[DFT-PBEsol] HfCu2 (I4/mmm, tetragonal), (110) surface, 6.9 Å slab: work function = 4.2 eV
[DFT-PBEsol] Sc4Cu2ZnAl (R-3m, rhombohedral), (11-20) surface, 4.6 Å slab: work function = 3.7 eV